| Crystal | Space group | Case | Method | Adsorption energy of whole CH4 in the try's functional [eV] |
|---|---|---|---|---|
| monoclinic Ca$_{4}$Ni$_{3}$O$_{10}$(010) surface | P2$_{1}$/c, monoclinic | - | r²SCAN | -0.18 |
| Al4RhF15 | R-3c | (11-20) surface | r²SCAN | -1.10 |